Simulation summary

r2SCAN+rVV10 run on CdSbO3 (space group R3, no. 146) finished: rigidity modulus = 27 GPa, Young's modulus (Y) = 76 GPa
HSE06 hybrid DFT run on Ag2MgSiTe4 (space group I-4, no. 82) finished: theoretical VBM–CBM gap = 1.78 eV